Computed values

Pb4Sn3Se7 in R-3m (R-3m order with 43% unlike pairs) was studied in r2SCAN (remark: doubtful: it includes the strain energy of another functional's geometry), where its heat of formation equals -0.56 eV/atom.